First-principles data

## dissociative attachment process e + H2NO → O + NH2⁻ in the gas phase
ωB97M-V//ωB97X-D3(BJ) results
remark: not checked against measurements
minimum energy thermochemically required for the reaction at 0 K: 3.25 eV

## homogeneous gas-phase silylation step SiH(CH3)3 + SiH4 → CH3SiH(CH3)SiH3 + CH4
PBE0-D3(BJ)//ωB97X-D3(BJ) results
remark: not checked against measurements
activation enthalpy at 298 K relative to the separated reactants on the singlet surface: 288.5 kJ/mol

## silicon, vanadium in an interstitial position, charge 0, spin 5/2, about Td symmetry, nucleus: Si with 4 Si at 2.35 to 2.36 Å, 4.51 Å from the atom with the most spin, mean of 12 alike
DD-PBE0 on HSE06 geometries results
remark: the ground state is unsure; the isotropic part lacks core polarization
isotropic ²⁹Si hyperfine parameter A_iso: -4.50 MHz
anisotropic part b of the silicon-29 hyperfine interaction (where A∥ = a + 2b): -0.07 MHz

## HfCl4 adsorbed on amorphous SiO2 (F: 4.1 nm⁻²), molecularly adsorbed at 0.69 per nm²
RPBE-D3//r2SCAN+rVV10 results
remark: not checked against measurements; one small patch, and a learned potential made the glass; the surface is metastable, as it has a lower form
adsorption energy, negative when adsorption is favourable: -0.45 eV

## (10-11) twin interface in TaN (WC type)
GGA-PBEsol results
remark: not checked against measurements
separation work: 5.09 J/m2

## gaseous RuH(CO)2⁺, singlet, cation of: dicarbonylhydridoruthenium
ωB97X-D3(BJ) results
stockholder (Hirshfeld) charge on Ru: 0.69 e
stockholder (Hirshfeld) charge on H: 0.01 e
Hirshfeld charge on each CO ligand: 0.15 e

## Co(iPr-amd)2 adsorbed on Si-terminated CoSi2(111), iPr-amd: N,N'-diisopropylacetamidinate
rev-vdW-DF2 results
d_min(Co–Si), adsorbate Co to surface Si: 2.35 Å
shortest cobalt-cobalt bond from adsorbate to surface: 2.43 Å
d_min(N–Si), adsorbate N to surface Si: 1.87 Å
longest C–C bond in the adsorbed species: 1.54 Å
longest C–N bond in the adsorbed species: 1.51 Å
longest Co–N bond in the adsorbed species: 2.19 Å

## melt-quenched Ti2ON interlayer about 10 Å thick between bcc W(110) electrodes, mean across 3 small structures, listed from the bottom, parallel close-packed rows
r²SCAN results
remark: this method missed its lab check; a learned potential made the glass; the film has reacted with the leads
unrelaxed work of separation at the weakest rigid cut: 3.92 J/m2
work of separation with relaxation, at the weakest rigid cut: 2.04 J/m2

## vacancy-compensated Ga-doped Pca2₁ Hf0.5Zr0.5O2, Ga on 6.25% of cation sites and vacancies on 1.56% of O sites, (001) film, equibiaxial strain -1%, one SQS realization, cell contents Hf15Zr15Ga2O63
r2SCAN+rVV10 results
crystal volume per cation-sublattice site: 32.88 Å³
avg. polar displacement of anions vs. ideal fluorite lattice sites: 0.255 Å
average in-plane stress (positive = tensile, negative = compressive): -4.5 GPa

## gas-phase reaction MgCp(NEt2) → MgCp + NEt2
PBE0-D3(BJ) results
remark: not checked against measurements
ΔH_diss(298 K) of the bond: 276.2 kJ/mol
reaction entropy at 298 K and 1 bar: 161 J/(mol K)

## gas-phase ion-pair formation e⁻ + Si(tBu)F3 → SiF3⁻ + tBu⁺ + e⁻
r2SCAN-D4//ωB97X-D3(BJ) results
remark: not checked against measurements
minimum energy thermochemically required for the reaction at 0 K: 8.15 eV

## hydroxylated anatase TiO2(001), with 4.7 terminal OH per nm², C atom (bonded to 3 H and Si; one of 3 alike) of intact adsorbed SiMe3(NMe2), coverage 0.78 per nm²
PBEsol ΔSCF on r2SCAN+rVV10 geometries results
remark: its lab check passed, but had no case like this; the real surface's full reconstruction is left out; at best metastable, as a reacted form is lower
C 1s XPS peak position on a binding-energy scale zeroed at the adsorbate-free surface's vacuum level and calibrated with one measured line: 289.29 eV

## the reaction MoO(C2H5)F3* → MoOF3* + C2H5* on Mo(110)
rev-vdW-DF2 results
remark: this method missed its lab check
activation energy from the adsorbed reactant: 0.48 eV

## O vacancy near the interface of SiO2 on Si3N4, a-SiO2 side, 4.1 Å from interface 2, site with 2 Si nearest neighbors
r²SCAN results
remark: one site in one model; a metastable level in HSE06; the same calculation in HSE06 missed its lab check
ε(+1/0) − E_VBM, a-Si3N4: 1.39 eV

## adsorbed nickel cluster of 5 atoms on single-layer MoS2, most stable configuration found, no reaction with the surface
GGA-PBEsol results
remark: the same calculation in r2SCAN+rVV10 missed its lab check
E_b/n relative to isolated adatoms (positive = attractive): 0.14 eV
detachment energy of one atom to an isolated adatom: 0.24 eV
formation energy per atom relative to the bulk metal: 1.28 eV
cohesive energy per atom of the adsorbed cluster, including its bonding to the surface, vs. free atoms (positive = bound): 4.18 eV
fragmentation energy into adsorbed clusters of 3 and 2 atoms: 0.31 eV

## cubic Laves phase LuAl2 (space group Fd-3m, #227)
r2SCAN + Boltzmann transport results
remark: this method missed its lab check
electron mean free path λ at 295 K, from the ρλ product and the phonon-limited resistivity: 6.86 nm
current-weighted electron MFP at 295 K: 8.06 nm

## gaseous silicon tetraiodide (SiI4), I atom (bonded to Si; one of 4 alike), one molecule in free space
r2SCAN+rVV10 results
iodine–silicon bond length: 2.44 Å

## Co(0001) with adsorbed C2H2
detailed balance with unit sticking on r2SCAN+rVV10//rev-vdW-DF2 results
remark: the same calculation in rev-vdW-DF2 missed its lab check on binding energies
log10(k_d/s⁻¹) for desorption at 200 °C: -15.9
log10(k_d/s⁻¹) for desorption at 300 °C: -10.2
log10(k_d/s⁻¹) for desorption at 400 °C: -6.2

## pristine Cu(111), surface Cu atom (bonded to 9 Cu, and to N of the adsorbate; 0.2 Å above the adsorbate-free surface's top heavy atom) beside intact adsorbed BuNH2, surface concentration Γ = 1.14 nm⁻²
r2SCAN ΔSCF on r2SCAN+rVV10 geometries results
remark: its lab check passed, but had no case like this
Cu 2p3/2 core-level binding energy relative to E_F (calibrated against one experimental peak): 932.51 eV
Cu 2p3/2 chemical shift referenced to the substrate's own Cu 2p3/2 line: -0.30 eV
initial-state contribution to the Cu 2p3/2 core-level shift relative to the substrate peak: -0.20 eV
final-state term of ΔE_B(Cu 2p3/2) relative to the substrate peak: -0.10 eV

## amorphous HfO2 on monolayer MoS2, O vacancy (charge +2; 6.1 Å into the amorphous HfO2 from the interface; nearest its centre are O at 2.3 Å, O at 2.3 Å and O at 2.4 Å) in a stack
PBEsol on HSE06+D3(BJ) geometries results
remark: atoms' shifts narrowly missed their lab check; one small model of the interface; includes a wider rearrangement of the stack
defect-induced initial-state O 1s binding-energy shift for one atom 2.3 Å from the defect center (lower-valued of 2 site types at that distance): -0.25 eV
initial-state contribution to the defect-induced O 1s binding-energy shift ΔE_B of an individual atom 2.3 Å from the defect center (algebraically higher of 2 distinct shifts at that distance): 0.52 eV
initial-state O 1s binding energy shift due to the defect, for a single atom 2.4 Å from the defect centre: 0.55 eV
initial-state Hf 4f binding energy shift due to the defect, for a single atom 2.4 Å from the defect centre: 0.73 eV
initial-state O 1s binding energy shift due to the defect, for a single atom 2.5 Å from the defect centre: 0.40 eV
defect-induced initial-state O 1s binding-energy shift for one atom 2.7 Å from the defect center (lower-valued of 2 site types at that distance): 0.29 eV

## Y (single atom) / free-standing pristine 1L 1H-MoSe2
rev-vdW-DF2 on r2SCAN+rVV10 geometries results
remark: the same calculation in r2SCAN+rVV10 missed its lab check
depth of the deepest binding site below the free-atom energy (positive if bound): 2.04 eV
E_TS − E_free atom for penetration through the sheet: -0.17 eV

## gaseous tmeda⁺, doublet, cation of: tetramethylethylenediamine
ωB97X-D3(BJ) results
energy of zero-point vibrations: 6.079 eV

## SiH3Br → SiH2Br + H (gas phase)
CCSD(T)//ωB97X-D3(BJ) results
remark: not checked against measurements
ΔE_diss(0 K): 3.87 eV

## costibite CoSbS (space group Pmn21), r2SCAN structure, axes a < b < c
PBEsol + Boltzmann transport with a constant mean free path results
remark: not checked against measurements; it has a gap, or nearly one, in some functional, so may be no metal
transverse Lorentz-force magnetoresistance Δρ/ρ (mean over three axes, B × MFP = 100 T nm): 1.1 %
transverse Lorentz-force magnetoresistance Δρ/ρ (mean over three axes, B × MFP = 1000 T nm): 65 %
orbital magnetoresistance with field parallel to current (average of three axes, B times mean free path = 100 T nm): 0.12 %
orbital magnetoresistance with field parallel to current (average of three axes, B times mean free path = 1000 T nm): 4.4 %

## amorphous InGaZnO4, O atom (neighbours Ga at 1.81 Å (which has 4 O), Zn at 1.97 Å (4 O), In at 2.08 Å (6 O)), defect-free, quenched sample 6, 1 eV broadening, energy scale calibrated to ZnO's measured peak
r2SCAN with half a core hole results
remark: such values missed their lab check; a learned potential made the glass
rising-edge energy at 0.25 Mb in the O K-edge absorption spectrum: 531.91 eV
spectral centroid E_c of the oxygen K-edge absorption in the range 528 to 548 eV: 538.85 eV
O K-edge NEXAFS peak position (1st of 3): 535.4 eV
O K-edge absorption peak energy (2nd of 3 peaks): 538.0 eV
O K-edge XAS peak energy E_peak (3rd of 3): 545.6 eV

## interstitial O in amorphous In-Zn oxide (In:Zn = 1:2), at a site where it rests at charge 0 as a peroxide ion, with O bonded to In at 2.23 Å, In at 2.32 Å, and O bonded to In at 2.19 Å, In at 2.29 Å, In at 2.41 Å
HISS results
remark: a learned potential made the glass; not checked against measurements, and a related check on crystals missed; a single hole may be bound too weakly; one site in one model
(0/-) charge transition level below the CBM: 0.70 eV
(-/2-) charge transition level below the CBM: 1.50 eV
(0/-) charge transition level above the VBM: 2.42 eV
(-/2-) charge transition level above the VBM: 1.63 eV

## otherwise H-covered 4H-SiC(000-1) with bilayer steps, reaction H(g) + Cl* → HCl(g) (abstraction by a radical) at a surface Si atom at a step's edge, a neighbouring Si bears H, 2.62 nm² cell
transition-state theory on RPBE//r2SCAN+rVV10 results
remark: r2SCAN+rVV10 missed its lab check on barriers
log10 of the gas-surface reaction rate in s⁻¹ per free site at a reactant gas pressure of 1 Torr and 1100 °C: 4.2
log10 of the gas-surface reaction rate in s⁻¹ per free site at a reactant gas pressure of 1 Torr and 1350 °C: 4.4
log10 of the gas-surface reaction rate in s⁻¹ per free site at a reactant gas pressure of 1 Torr and 1600 °C: 4.6

## amorphous Al2O3 with 7.2 OH/nm², reaction [C4H12NSi]* + Mo(PhEt)2 → [C4H12NSi]Mo(PhEt)* + PhEt (Mo(PhEt)2 = bis(ethylbenzene)molybdenum) at a full inhibitor layer of bis(dimethylamino)dimethylsilane (bound by SiMe2(NMe2)2 + H* → SiC4H12N* + C2H7N; 1.8 per nm²), less one molecule per cell,, 1.11 nm² of surface per supercell
HSE06-D3(BJ)//r2SCAN+rVV10 results
remark: not checked against measurements; one patch of a glass that a learned potential made; the slab has a lower form
energy of the separated products relative to the separated reactants: 1.62 eV

## amorphous In-Ga oxide (In:Ga = 1:5), O atom (bonded to 1 In and 3 Ga; 3.99 Å from the defect) at an O vacancy holding one H (charge +1; as H on metal; the missing O was bonded to 3 Ga; nearest metals Ga at 1.8 Å, Ga at 1.8 Å, Ga at 2.2 Å, Ga at 3.5 Å and Ga at 3.9 Å)
LAK on r2SCAN geometries results
remark: such values missed their lab check; a learned potential made the glass
¹⁷O QCC (C_Q): -3.96 MHz

## amorphous Ga-Zn-O with Ga:Zn = 5:1, O atom (bonded to 3 Ga; 3.31 Å from the defect) at an O vacancy (charge +2; the missing O was bonded to 2 Ga and 2 Zn; nearest metals Ga at 2.2 Å, Ga at 2.4 Å, Zn at 2.5 Å, Zn at 2.7 Å and Ga at 3.0 Å)
r²SCAN results
remark: such values missed their lab check; a learned potential made the glass; includes a lasting rearrangement of the glass
¹⁷O QCC (C_Q): 5.83 MHz
quadrupole asymmetry parameter η: 0.70

## tetragonal Ag2SrGe2 (space group I4/mmm, #139), Fuchs–Sondheimer p = 0, no grain-boundary scattering, averaged over orientations
r2SCAN with spin–orbit coupling + a Boltzmann size-effect model results
remark: not checked against measurements; its bulk resistivity comes from a calculation that missed its lab check
295 K resistivity of a 5 nm-thick film: 29.0 μΩ cm
295 K resistivity of a 10 nm-thick film: 21.5 μΩ cm
295 K resistivity of a 20 nm-thick film: 17.4 μΩ cm
295 K resistivity of a 50 nm-thick film: 14.9 μΩ cm

## an isolated pair of neutral K and Tl atoms, lowest electronic state found, relative to the separate atoms
scalar-relativistic CCSD(T) results
remark: not checked against measurements; lacks spin-orbit coupling, which matters here
pair potential V(r) at r = 1 Å: 180.0 eV
pair potential V(r) at r = 1.1 Å: 120.9 eV
pair potential V(r) at r = 1.2 Å: 82.73 eV
pair potential V(r) at r = 1.3 Å: 57.33 eV
pair potential V(r) at r = 1.4 Å: 40.14 eV
pair potential V(r) at r = 1.5 Å: 28.36 eV